Simulation summary

| Formula | Symmetry | Case | Functional | Remark | Result |
|---|---|---|---|---|---|
| Zn3As2O6 | P21/c | - | r2SCAN | - | average on-site IFC (Zn) 179 N/m; average on-site IFC (As) 413 N/m; average on-site IFC (O) 234 N/m |
| HfSi2O6 | C2/c | - | r2SCAN | - | per-axis rms displacement of Hf atoms from equilibrium at 0 K 0.028 Å; per-axis rms displacement of Si atoms from equilibrium at 0 K 0.041 Å; per-axis rms displacement of O atoms from equilibrium at 0 K 0.056 Å |
| ErBi | Fm-3m | - | r²SCAN + SOC | The undoped crystal's own electrons and holes change the coefficient by 10 μV/K or more up to 10²¹ per cm³ at 300 K, up to 10²¹ at 600 K and up to 10²¹ at 900 K, and the second set's often at heavier doping and lower temperature too. Those values, of which some even have their sign reversed, hang on the overlap, and on giving electrons and holes the same relaxation time. r2SCAN can close a real gap. In the DFT code and without spin-orbit coupling, HSE06 gives these bands no gap | intrinsic Seebeck coefficient at room temperature -6 μV/K; intrinsic Seebeck coefficient at 600 K -12 μV/K; intrinsic Seebeck coefficient at 900 K -18 μV/K |
| In2AlP3 | I-4m2 | 300 K | r2SCAN | - | third-order anharmonic force in classically sampled thermal configurations as a percent of the harmonic force 16; four-phonon percentage of the total scattering rate of heat-carrying phonons 11; 100 × κC/(κP + κC) 0.00 |